DFT results

Calculations on a zinc dopant on a hafnium site (Zn_{Hf}) in rock-salt HfN (1-in-16 replacement) with PBEsol yield a lattice constant a of 4.483 angstrom, a mean dopant-site bond length (CN = 6) of 2.231 angstrom and a change in cell volume per atom of -0.470 %. Calculations on LaHBr2 (P63/mmc) with HSE06+D3 yield a lattice constant a of 4.095 angstrom, a cell parameter along the c axis of 14.31 angstrom, a D_calc of 4.790 g/cm³, an average nearest-neighbor distance of 2.710 angstrom and a mean interlayer distance of 7.153 angstrom. Calculations on an iron dopant on a niobium site (Fe_{Nb}) in Ba3Nb2O7 (I4/mmm) (1-in-4 replacement) with r2SCAN yield a lattice constant a of 4.090 angstrom, a cell parameter along the c axis of 21.66 angstrom, a mean dopant-site bond length (CN = 6) of 2.133 angstrom and a change in cell volume per atom of -0.114 %. With r2SCAN, we obtain for a platinum dopant on a copper site (Pt_{Cu}) in ScNiCu (I4mm) (1-in-9 replacement) a lattice constant a of 3.208 angstrom, a cell parameter along the c axis of 8.392 angstrom, a mean dopant-site bond length (CN = 14) of 2.872 angstrom and a change in cell volume per atom of 0.969 %. Calculations on Ba2ZnIn3Ga4 (P-4m2) with r2SCAN yield a lattice constant a of 4.730 angstrom and a cell parameter along the c axis of 11.26 angstrom. Calculations on a nickel dopant on a tantalum site (Ni_{Ta}) in TaTe4 (C2/c) (1-in-6 replacement) with r2SCAN yield a lattice constant a of 9.454 angstrom, a cell parameter along the b axis of 9.385 angstrom, a cell parameter along the c axis of 6.934 angstrom, a mean dopant-site bond length (CN = 8) of 2.922 angstrom and a change in cell volume per atom of 1.271 %. Calculations on SrLaNiO4 (I4mm) with r2SCAN yield a lattice constant a of 3.822 angstrom and a cell parameter along the c axis of 12.37 angstrom. Calculations on a gadolinium dopant on a bismuth site (Gd_{Bi}) in tetragonal zircon BiVO4 (I41/amd) (1-in-6 replacement) with PBEsol yield a lattice constant a of 7.285 angstrom, a cell parameter along the c axis of 6.386 angstrom, a mean dopant-site bond length (CN = 8) of 2.401 angstrom and a change in cell volume per atom of -0.802 %.